DFT results

amorphous SiO2 with 4.1 OH per nm², band of the rock of CH3 bonded to N (the lower in wavenumber of 2 such; one mode per cell) at the reacting site after the step (O)2Hf(NEtMe)2* + H2O → (O)2Hf(NEtMe)(OH)* + HNEtMe (earlier: Hf(NEtMe)4 binds at O-H and loses NEtMe as HNEtMe, then the grafted group loses NEtMe as HNEtMe to another O-H), 1.5 nm² cell by r2SCAN+rVV10 (remark: one small patch, and a learned potential made the glass; the product may have lower forms) → share of the named motion in the band 73 %
amorphous HfO2 with 6.7 OH per nm², band of the bend of OH bonded to two Hf (mixed with the Hf-O stretch of OH bonded to two Hf; the 5th highest in wavenumber of 5 such; 5 modes per cell) at the reacting site after the step O-H* + O-HfCl3* → (O)2HfCl2* + HCl (earlier: HfCl4 binds at O-H and loses Cl as HCl), 1.2 nm² cell by r2SCAN+rVV10 (remark: one small patch, and a learned potential made the glass; the product may have lower forms) → share of the named motion in the band 75 %
amorphous InGaZnO4 with 6.9 OH per nm², band of the bend of OH bonded to Ga (mixed with the bend of OH bonded to two Zn; the higher in wavenumber of 2 such; one mode per cell) at the reacting site before the step O-H* + O-AlMe2* → (O)2AlMe* + CH4 (earlier: AlMe3 monomer binds at O-H and loses Me as CH4), 1.2 nm² cell by r2SCAN+rVV10 (remark: one small patch, and a learned potential made the glass; noisy force constants) → share of the named motion in the band 53 %